DFT results

Within LDA, ScIn2N3 (Imm2) (remark: doubtful: it includes the strain energy of another functional's geometry) is found to have a formation energy per atom of -0.7 eV/atom.

Ta2Zr3VN6 (P-6m2) was studied in LDA (remark: doubtful: it includes the strain energy of another functional's geometry), where its formation energy per atom equals -1.7 eV/atom.

KNa2BP2 (I4/mmm) was studied in PBEsol, where its formation energy per atom equals -0.3 eV/atom.

SnSiO4 (I-4) was studied in rSCAN, where its formation energy per atom equals -2.3 eV/atom.

Pb2Sn2ZnTe5 (P3m1) was studied in PBEsol, where its formation energy per atom equals -0.3 eV/atom.

Within mBEEF, In2Al2As3P (Amm2) (remark: doubtful: it includes the strain energy of another functional's geometry) is found to have a formation energy per atom of -0.5 eV/atom.

Within SCAN, ZrTiSn (P4/nmm) (remark: doubtful: it includes the strain energy of another functional's geometry) is found to have a formation energy per atom of -0.6 eV/atom.

ScInS2 (P63/mmc) was studied in TM, where its formation energy per atom equals -1.4 eV/atom.

Within SOGGA11, NiSnP (F-43m) is found to have a formation energy per atom of -0.2 eV/atom.

Within LDA, ZrNbAs2 (P-6m2) (remark: doubtful: it includes the strain energy of another functional's geometry) is found to have a formation energy per atom of -0.9 eV/atom.

WAg2Ni (P4/mmm) was studied in r2SCAN, where its formation energy per atom equals 0.8 eV/atom.

Cd3HgSn4S4 (Cm) was studied in r2SCAN (remark: doubtful: it includes the strain energy of another functional's geometry), where its formation energy per atom equals -0.2 eV/atom.

Within rVV10, Ge2SSeTe2 (P3m1) is found to have a formation energy per atom of 0.0 eV/atom.

Within rev-vdW-DF2, Mg2Hg3S5 (R-3m) is found to have a formation energy per atom of -0.7 eV/atom.

Ag2GeS2Te (Cmc21) was studied in PBEsol, where its formation energy per atom equals -0.2 eV/atom.

LiBaGaBi2 (I-4m2) was studied in HSE06 (remark: doubtful: it includes the strain energy of another functional's geometry), where its formation energy per atom equals -0.6 eV/atom.

Within PBEsol, Y2C (diyttrium carbide) (P-3m1) is found to have a formation energy per atom of -0.3 eV/atom.

Within r²SCAN+SOC, Ba3Mg3Pd3ZnCd2 (Cm) (remark: doubtful: it includes the strain energy of another functional's geometry) is found to have a formation energy per atom of -0.4 eV/atom.

Ca2PdZn2 (Immm) was studied in r2SCAN, where its formation energy per atom equals -0.5 eV/atom.

Within PBEsol, In2Ga3N5 (I-4m2) is found to have a formation energy per atom of -0.3 eV/atom.

Within SevenNet-l3i5+D3(BJ) (machine-learned potential), KGeF3 (P21/m) is found to have a formation energy per atom of -2.6 eV/atom.

Rb3MoO3F3 (R3) was studied in HSE06, where its formation energy per atom equals -2.5 eV/atom.

Hf3SeS5 (R3) was studied in optB88-vdW, where its formation energy per atom equals -1.8 eV/atom.

Within r2SCAN, Sc4Zn3CdSn4 (Imm2) is found to have a formation energy per atom of -0.4 eV/atom.